First-principles data

At the r2SCAN meta-GGA level, BaC₈ [Fddd] shows a bulk modulus B_0 of 142 GPa. At the r2SCAN meta-GGA level, Y₂Rh₂Pd [P4/mbm] shows a 400–700 nm absorption cross section per volume of a sphere in water in the small-particle limit of 12 μm²/μm³ and a 700–1350 nm absorption cross section per volume of a sphere in water in the small-particle limit of 3.9 μm²/μm³. According to r²SCAN+rVV10 shifted to the HSE06 gap, cesium cadmium bromide [P6₃/mmc] has a direct-transition absorption onset at α = 1 × 10⁴ cm⁻¹ of 4.54 eV, a calculated absorption onset energy minus bandgap of 0.42 eV, a direct-transition absorption onset at α = 10 × 10⁴ cm⁻¹ of 4.92 eV, a direct-transition absorption coefficient α(589 nm) of 0.00 per μm and a photovoltaic efficiency limit of a 0.5 μm film from direct optical transitions of 0.0 %. According to r2SCAN meta-GGA, MnAu₈Ga₂ [P1̄] has an absolute value of eQV_zz/h at the gallium nucleus of 10.8 MHz and a Ga NQR frequency ν_NQR (highest line) of 5.97 MHz. At the r2SCAN meta-GGA level, PtCu₅ [C2/m] shows a 400–700 nm absorption cross section per volume of a sphere in water in the small-particle limit of 20 μm²/μm³ and a 700–1350 nm absorption cross section per volume of a sphere in water in the small-particle limit of 4.2 μm²/μm³. According to r2SCAN meta-GGA, Hf₆PtSn₂ [P6̄2m] has a single-crystal elastic constant C11 of 217 GPa, a single-crystal elastic constant C12 of 89.4 GPa, a single-crystal elastic constant C13 of 107 GPa, a single-crystal elastic constant C33 of 162 GPa and a single-crystal elastic constant C44 of 89.5 GPa. At the r²SCAN+SOC level, Ce₂SbON [I4̄m2] shows a VB spin splitting of 0.00 meV and a magnitude of the conduction-band spin splitting of 79 meV. At the r2SCAN meta-GGA level, Ba₂Pd₄In₅ [Fmmm] shows a maximum ρλ over the transport axes of 22.0 ×10⁻¹⁶ Ω m². At the HSE06 hybrid DFT level, β-chromium arsenate shows a highest Cr on-site moment magnitude within atom-centered spheres of 2.43 μB. At the r2SCAN meta-GGA level, Zr3Al [P63/mmc] shows an intraband plasma frequency of 2.56 eV, a root mean square (RMS) electron velocity on the Fermi surface of 2.83 ×10⁵ m/s, a resistivity–mean free path product (ρλ) of 26.1 ×10⁻¹⁶ Ω m², a smallest principal plasma frequency of 2.09 eV, a ħω_p (max) of 3.30 eV and a resistivity–mean free path product along the best axis of 19.7 ×10⁻¹⁶ Ω m². At the r2SCAN meta-GGA level, Fe₂Pt₈Cu [C2/m] shows a Fe spin moment magnitude (with SOC) of 3.43 μB and a total spin mag. moment incl. SO coupling of 8.77 μB per formula unit. At the r²SCAN+rVV10 level, CsPb2AlCl8 [P-1] shows a calculated smallest valence-to-conduction band separation at the same k-point of 4.00 eV and a calculated energy gap including spin-orbit interaction of 3.47 eV. According to r²SCAN+rVV10 shifted to the HSE06 gap, Hf(SeO4)2 [P-3m1] has an ordinary refractive index at 589 nm of 1.77 and a RI at 589 nm (along c) of 1.81. At the r²SCAN+rVV10 level, C₁₂H₁₄N₄NiO₆ [P1̄] shows an electron effective mass m_e* at 27° from a of 0.97 m_0, an electron mass 17° off the [101] direction of 2.3 m_0 and an electron effective mass m* along a direction tilted 19° from the reciprocal axis b* of 4.4 m_0. According to r2SCAN meta-GGA, V₅NiPt₄ [P4/mmm] has an average V Bader charge of 1.06 e, an average Ni Bader charge of -0.89 e and an average Pt Bader charge of -1.11 e. According to r²SCAN+rVV10, SrLaBi [P4/nmm] has an unscreened free-carrier plasma energy ħω_p of 2.30 eV, a smallest eigenvalue of the unscreened plasma frequency tensor of 0.70 eV, a lowest bulk plasmon energy of 11.09 eV, a solar absorptance at zero transmittance of 59 %, a daylight transmission at 10 nm thickness of 43 % and a bandwidth of hyperbolic dispersion of 0.07 eV.